Computed values

Formula	Space group	Method	Remark	Result
GaAlInB2N5	Cm	rMGGAC	-	m_h* (harmonic average over directions) 0.986 m_e
MgHg2TeSSe	P2_1, #4	DFT-r2SCAN	-	m_h* (harmonic average over directions) 0.219 m_e; Hill-averaged shear modulus G_H 14.71 GPa; E_VRH 40.02 GPa; Voigt-Reuss-Hill Poisson ratio ν_VRH 0.360; longitudinal sound speed in the polycrystalline material 3.263 km s⁻¹
Cs2YSbTe4	P2/m	DFT-r2SCAN	-	m_h* (harmonic average over directions) 0.378 m_e
MgCd4ZnO6	Pm, #6	DFT-PBEsol	-	m_h* (harmonic average over directions) 0.458 m_e; Hill-averaged shear modulus G_H 17.61 GPa; E_VRH 49.57 GPa; maximum zone-centre vibrational frequency of the computational cell 605.5 cm⁻¹; enthalpy of mixing ΔH_mix from the P-4m2 end members Mg5ZnO6 and Cd5ZnO6 6.142 meV per atom; Voigt-Reuss-Hill Poisson ratio ν_VRH 0.407
PtSiS	Pca2_1, #29	DFT (LDA)	-	m_h* (harmonic average over directions) 0.395 m_e
YAgOS	R-3m, #166	DFT (LDA)	-	m_h* (harmonic average over directions) 1.400 m_e
Li2Ba2BiAs	P-6m2, #187	SCAN+rVV10	-	m_h* (harmonic average over directions) 0.258 m_e
Cs5AgI4	I4/mmm, #139	PBEsol+D3(BJ)	-	m_h* (harmonic average over directions) 0.726 m_e
BeAl2Te2Se2	P1	DFT-PBEsol	-	m_h* (harmonic average over directions) 0.350 m_e; Hill-averaged shear modulus G_H 26.61 GPa; E_VRH 66.14 GPa; maximum zone-centre vibrational frequency of the computational cell 485.7 cm⁻¹; enthalpy of mixing ΔH_mix from the I-4 end members BeAl2Te4 and BeAl2Se4 15.19 meV per atom; Voigt-Reuss-Hill Poisson ratio ν_VRH 0.243
ZrSn3S7Se	P3m1, #156	r²SCAN+rVV10	-	m_h* (harmonic average over directions) 0.560 m_e
P2SSe2	R-3m, #166	optB86b-vdW	doubtful: the gap is so narrow that the bands may be inverted	m_h* (harmonic average over directions) 0.243 m_e
PbCd3Se2Te2	Amm2, #38	DFT-PBEsol	-	m_h* (harmonic average over directions) 0.592 m_e; Hill-averaged shear modulus G_H 12.93 GPa; E_VRH 34.94 GPa; Voigt-Reuss-Hill Poisson ratio ν_VRH 0.351; longitudinal sound speed in the polycrystalline material 2.991 km s⁻¹
Pb3Zr2SnO9	P3m1, #156	AM05	-	m_h* (harmonic average over directions) 1.011 m_e
Hf2HgI2Br2	C2/m	DFT-PBEsol	doubtful	m_h* (harmonic average over directions) 0.888 m_e
BaAu2SnSe4	I222, #23	DFT-r2SCAN	-	m_h* (harmonic average over directions) 0.559 m_e
MgMn2O8	P-3m1, #164	mTASK	doubtful	m_h* (harmonic average over directions) 2.809 m_e